First-principles data

r²SCAN+rVV10 predicts that C26H32Cd2N6O12 (space group P-1) has an elastic constant C24 of 7.2 GPa, an elastic constant C25 of -1.2 GPa, an elastic constant C26 of -14.5 GPa, an elastic constant C34 of 1.0 GPa, an elastic constant C35 of 2.5 GPa and an elastic constant C36 of -3.8 GPa.
r²SCAN predicts that Ag4AuZn8 (space group Pmm2) has an imaginary part of the dielectric constant due to interband transitions at 0.5 eV of 128, an imaginary part of the dielectric constant due to interband transitions at 0.75 eV of 66, an imaginary part of the dielectric constant due to interband transitions at 1 eV of 45, an imaginary part of the dielectric constant due to interband transitions at 1.25 eV of 34, an imaginary part of the dielectric constant due to interband transitions at 1.5 eV of 31 and an imaginary part of the dielectric constant due to interband transitions at 2 eV of 26.
r²SCAN+rVV10 gives Rb2RuCl2F4 (space group C2/m) a Vzz(Rb) of 2.05 ×10²¹ V/m², an EFG asymmetry parameter η at the Rb site of 0.57, a magnitude of CQ(Rb) of 6.62 MHz, a highest ν_NQR(Rb) of 3.49 MHz, a Vzz(Ru) of 19.7 ×10²¹ V/m² and an EFG asymmetry parameter η at the Ru site of 0.10.
r²SCAN+U predicts that Ba2NpCmO6 (space group C2/m) has a Cm 6d orbital occupancy per atom of 1.2, a centroid of the occupied Cm 6d PDOS (VBM set to zero) of -3.61 eV, a Cm 5f orbital occupancy per atom of 7.1, a centroid of the occupied Cm 5f PDOS (VBM set to zero) of -1.42 eV, a number of electrons in occupied 2p states per O atom of 4.8 and an occupied O 2p band center relative to the valence band maximum of -3.09 eV.